Computed values

## Mg$_{2}$Sr$_{2}$SiGe [No. 26], at the lattice parameters of Ba$_{2}$Mg$_{2}$SiGe
B3LYP results
theoretical band gap E$_{g}$: 0.88 eV

## SnPb$_{4}$S$_{3}$Se$_{2}$ [No. 139], [110] axis strained uniaxially by -2%
AM05 results
remark: doubtful: the gap is so narrow that the bands may be crossed or inverted
theoretical band gap E$_{g}$: 0.11 eV

## Fe$_{2}$P$_{2}$N$_{3}$Br$_{3}$ [No. 1]
r²SCAN results
theoretical band gap E$_{g}$: 0.61 eV

## AlLu$_{4}$Mg$_{3}$ [No. 123], at the lattice parameters of Mg$_{3}$Sc$_{4}$Al
WC results
theoretical band gap E$_{g}$: 0.00 eV

## BiAuCs$_{2}$ [No. 63]
HSE results
theoretical band gap E$_{g}$: 1.53 eV

## Zn$_{2}$Cu$_{2}$Sr$_{3}$Sb$_{4}$ [No. 164]
r²SCAN results
theoretical band gap E$_{g}$: 0.00 eV

## Ba2PbSn2O7 [I4/mmm], at 10 GPa
rSCAN results
theoretical band gap E$_{g}$: 3.52 eV

## Cu$_{7}$CdO$_{8}$ [No. 156], -1.5% biaxial strain in (0001), no Poisson relaxation
r²SCAN results
theoretical band gap E$_{g}$: 0.00 eV

## Kr [No. 194]
r²SCAN+D4 results
theoretical band gap E$_{g}$: 8.07 eV
observed: Kr (solid): band gap 11.6 eV (ionization to conduction band bottom)

## CoIr$_{5}$Ta$_{2}$ [No. 38], biaxial ε$_{∥}$ = +1%, (001) plane
HSE results
theoretical band gap E$_{g}$: 0.00 eV

## Ni$_{2}$CoNb$_{3}$Si$_{3}$ [No. 156], at the lattice parameters of Hf$_{3}$CoNi$_{2}$Si$_{3}$
SG4 results
theoretical band gap E$_{g}$: 0.00 eV

## corundum-type In2O3 [R-3c], +2.25% shear strain between [0001] and [1-100]
WC results
theoretical band gap E$_{g}$: 1.11 eV
observed: unstrained In2O3 (corundum type, R-3c): band gap 3.0 eV (approximate)